Q: What does DFT-r2SCAN give for Sc3NbAl8 (space group R3m, No. 160)?
A: The elastic constant C11 is 229 GPa, the elastic constant C12 is 45.1 GPa, the elastic constant C13 is 50.0 GPa, the elastic constant C33 is 221 GPa, the elastic constant C44 is 96.2 GPa and the elastic constant C14 is 5.1 GPa.

Task: estimate the DFT-r2SCAN result for DyRhSn (space group P-62m, No. 189).
Answer: elastic constant C11 184 GPa, elastic constant C12 83.4 GPa, elastic constant C13 99.1 GPa, elastic constant C33 139 GPa and elastic constant C44 55.1 GPa

Q: What does r2SCAN+rVV10 give for C4H6N11NaO2 (space group C2/c) (remark: elastically unstable)?
A: The elastic constant C44 is -7.4 GPa, the elastic constant C55 is 30.7 GPa, the elastic constant C66 is -4.9 GPa, the elastic constant C15 is 16.9 GPa, the elastic constant C25 is 22.0 GPa and the elastic constant C35 is 17.2 GPa.

Task: estimate the DFT-r2SCAN result for soddyite (U2SiO8·2H2O).
Answer: elastic constant C11 77.8 GPa, elastic constant C12 47.1 GPa, elastic constant C13 32.8 GPa, elastic constant C22 115 GPa, elastic constant C23 44.1 GPa and elastic constant C33 124 GPa